Compound	Space group	Case	Method	Result
ordered Sn0.25Ge0.5Si0.25O2	C2/m	uniaxially strained by +1% along [001], zero transverse strain	PBE+D3(BJ)	conduction-band effective mass 0.24 m0
Sc2As2SeS3Te2	-	sheet	HSE06	calculated minimum direct band gap 1.772 eV
ordered Hf0.5Zr0.5S2	P2/m	-	GW (G₀W₀@PBE)	calculated minimum direct band gap 1.734 eV
NbTiPb2O6	P4/mmm	-	WC	electronic DOS in a window of about ±0.2 eV centered on the Fermi energy 0.237 states/eV per atom